| crystal | symmetry | case | functional | result |
|---|---|---|---|---|
| BiSeBr (bismuth selenide bromide) | Pmmn | - | r2SCAN+rVV10 | formation energy -0.6 eV/atom |
| MgZnNF | Imma | temperature: 300 | PET-MAD, anharmonic (SCPH), static frequency at 300 K, on a structure that the potential relaxed and DFT didn't | static frequency of the lowest-lying zone-centre optic mode at 300 K by SCPH with a machine-learning interatomic potential 98 cm-1 |
| AgAuBr₄ | I4/mcm | - | r2SCAN, of the electrons alone | optical index n 2.712; linear birefringence 0.393 |
| ScAl2Se3Br2 | P-3m1 | element: Se | r2SCAN | mean screening shift of the Se 3d5/2 core level 1.04 eV |
| PdBe₄Cd | F4̄3m | - | phonons alone in r2SCAN, at 300 K | electron λ_mfp (300 K, r2SCAN) 20.8 nm |
| Li₁₀SrGe₆O₁₈ | P1 | - | r2SCAN | formation energy -2.1 eV/atom |
| SmThN₂ | R3̄m | - | r2SCAN | V/N 17 A^3/atom |
| KSbSe2 | C2/c | - | r2SCAN+rVV10 | net magnetic moment μ 0.0 μ_B/atom |